Calculated properties

a free-standing ZrO$_2$ slab (parent phase: tetragonal P42/nmc, orientation: (101), cation layers: 6) (Ga one cation layer below the outermost, 2 Ga-for-Zr substitution and 1 missing O per 45 Å² cell, nothing adsorbed, axes of the 3.6 × 3.6 × 5.2 Å cell) was studied in PBEsol on r2SCAN+rVV10 geometries (remark: the same calculation in r2SCAN+rVV10 missed its lab check; the doped film is only metastable with the dopants in the middle), where its Ga segregation energy relative to the film centre, negative when favourable equals -0.330 eV per Ga.